DFT results

PET-OMat-S (machine-learned potential) run on orthorhombic WSi₂C₃ (Cmc2₁, orthorhombic) finished: formation energy per atom = 0.20 eV/atom
evGW0@r2SCAN run on trigonal Ca₂ZnO₃ (P3̄m1, trigonal) finished: calculated lowest direct bandgap = 5.427 eV
GGA-PBEsol run on tetragonal RuNi₃Al₄ (P4/mmm, tetragonal) finished: lowest zone-centre optic mode frequency (negative when imaginary) = 156.7 cm^-1
PET-OMat-S (machine-learned potential) run on Mg2GeSe4 (Fd-3m), +0.75% biaxial strain in the (001) plane finished: E(ε) − E(0) = 0.678 meV/atom, half-trace of the in-plane stress tensor (compression negative) = 0.579 GPa